First-principles data

## adsorbate-free Y2O3(111) (bixbyite), reaction Y(OCH3)* + CH3OH(g) → Y(OCH3)2* + H* (on O) at a top Y atom (originally bonded to 5 O), surface unit cell of 1.94 nm²
r2SCAN+rVV10 results
remark: not checked against measurements; a state may be metastable
ligand uptake energy (negative = exothermic): -1.77 eV